DFT results

[DFT-HSE06] V2Ti4C3N3 [P3m1]: density of states within about 0.4 eV of the Fermi level = 0.321 states/eV per atom, shear modulus (Hill average) = 220.9 GPa, Young's modulus (Hill average) = 536.0 GPa, elastic constant C11 = 604.6 GPa, elastic constant C12 = 142.4 GPa, elastic constant C13 = 182.2 GPa
[DFT-PBEsol] Bi8Ag3CuPt4 [P-3m1]: density of states within about 0.4 eV of the Fermi level = 0.391 states/eV per atom, energy of mixing from PtAgBi2 and PtCuBi2 in the P-3m1 structure = 9.612 meV/atom
[DFT-r2SCAN] PtCdSi [Pnma]: density of states within about 0.4 eV of the Fermi level = 0.291 states/eV per atom
[MS0] Hf3Co2Ga4 [P3], neutral Ga vacancy (9-fold site), 27-atom cell: density of states within about 0.4 eV of the Fermi level = 0.523 states/eV per atom